crystal & symmetry & case & observed & functional & result \\
\hline
nickel & - & - & ordered moment = 0.6 μB (fcc, for Ni, 0 K, neutron diffraction) & PBE+SOC & near-Fermi-level density of states (DOS, window half-width ≈ 0.4 eV) 1.563 states/eV per atom; maximum local spin moment 0.636 Bohr magnetons \\
molybdenum diselenide & - & free-standing 2D crystal, two layers, turned 180°, Se over a hollow & - & rev-vdW-DF2 & a-axis length 3.303 Å; mean nearest-neighbor separation 2.539 Å; thickness excluding van der Waals radii 9.947 Å; center-to-center interlayer distance 6.596 Å \\
HfZrCN & P3m1 & 3 + 3 superlattice & - & r2SCAN meta-GGA & near-Fermi-level density of states (DOS, window half-width ≈ 0.4 eV) 0.222 states/eV per atom \\
Al1 Ga1 P2 & P4̄m2 & 1 + 1 superlattice & - & PBE+D3 & electron effective mass m* 0.49 m₀ \\
Ge2 Mo1 Si2 W1 & Aem2 & 2 + 2 superlattice & - & DFT (PBEsol) & near-Fermi-level density of states (DOS, window half-width ≈ 0.4 eV) 0.183 states/eV per atom \\
CdI2 & - & sheet, two layers, parallel, I over a deeper I & - & HSE06@PBE & calculated electronic band gap 3.20 eV \\
TaVNb2As2P2 & Pmm2 & 1 + 1 superlattice & - & DFT (PBEsol) & atomic volume 15.7 Å³ per atom \\
InGaSe2 & - & sheet & - & PBE+D3(BJ) & heat of formation -0.43 eV per atom \\